crystal	symmetry	theory	Im ε_inter at ħω = 3 eV	Im ε_inter at ħω = 5 eV
PtAu2Bi6	P-31m	r²SCAN+rVV10	12	4.8